First-principles data

According to HSE06, FrOH·H2O (space group Cmc21, no. 36) has a calculated least direct gap of 5.49 eV, a calculated band gap with spin-orbit coupling of 5.44 eV and a calculated least direct gap with spin-orbit coupling of 5.46 eV.